{"formula": "ordered In0.375Ga0.625Se0.5S0.5", "sg": "P3m1", "xc": "HSE06+D3(BJ)", "calculated width of the largest electronic gap close to E_F [eV]": 1.635, "calculated highest occupied to lowest unoccupied eigenvalue gap [eV]": 1.635}
{"formula": "Au13Cu3", "sg": "Amm2", "case": "neutral Au vacancy (site 2 of 7), 32-atom cell, Au-rich", "xc": "HSE06 hybrid DFT", "remark": "doubtful: it includes the strain energy of another functional's geometry", "defect formation enthalpy ΔH_f [eV]": 0.58}
{"formula": "BeCu2Br4", "sg": "I-42m", "case": "(100) surface, 5.6 Å film", "xc": "HSE06 hybrid DFT", "average distance from each atom to its closest neighbor [Å]": 2.232, "film thickness measured between the outermost atomic centers [Å]": 5.511, "smallest interatomic separation [Å]": 2.132}
{"formula": "Al2CuAgTi2", "sg": "Amm2", "case": "neutral Ag(Ti) center (next to 3 Ag, 5 Al, 4 Cu and 4 Ti), 36 atoms per supercell", "xc": "r2SCAN meta-GGA", "average nearest-neighbor outward relaxation at the defect site [Å]": 0.017, "maximum displacement of a host atom from its unrelaxed position [Å]": 0.046}
{"formula": "Rh3GeBi2", "sg": "Cmc21", "case": "(100) surface, 17.4 Å film", "xc": "r2SCAN meta-GGA", "average distance from each atom to its closest neighbor [Å]": 2.530, "film thickness measured between the outermost atomic centers [Å]": 15.88, "smallest interatomic separation [Å]": 2.392}
{"formula": "ordered Sn0.375Ge0.625", "sg": "Pmm2", "case": "neutral V(Sn) center (site 2 of 3), Sn-rich environment, 32 atoms per supercell", "xc": "DFT (PBEsol)", "defect formation enthalpy ΔH_f [eV]": 1.38}
{"formula": "ordered Hg0.5Zn0.5Se", "sg": "P1", "xc": "HSE06 hybrid DFT", "calculated width of the largest electronic gap close to E_F [eV]": 0.877, "calculated highest occupied to lowest unoccupied eigenvalue gap [eV]": 0.877}
{"formula": "Ti4VN4", "sg": "I4/m", "xc": "DFT (PBEsol)", "unit cell dimension a [Å]": 6.525, "length of lattice vector c [Å]": 4.221}